1. hexagonal Hg2 I1 La2 [No. 194]: r2SCAN+rVV10 density ρ 8.44 g/cm^3, ΔE vs. competing phases 65 meV per atom, cohesive energy 3.14 eV per atom, Fermi-level density of states 0.77 per eV per atom
2. hexagonal B1 Co3 Mg1 Si1 [No. 189], spin-unpolarized: r²SCAN density ρ 6.45 g/cm^3, cohesive energy 4.75 eV per atom, Fermi-level density of states 0.22 per eV per atom
3. orthorhombic barium nitridoborate (Ba$_3$B$_2$N$_4$) [No. 52]: r²SCAN density ρ 6.04 g/cm^3, ΔE vs. competing phases 504 meV per atom, cohesive energy 4.90 eV per atom
4. tetragonal B4 Ca1 Ni4 [No. 137]: r²SCAN density ρ 6.01 g/cm^3, cohesive energy 5.37 eV per atom, Fermi-level density of states 0.472 per eV per atom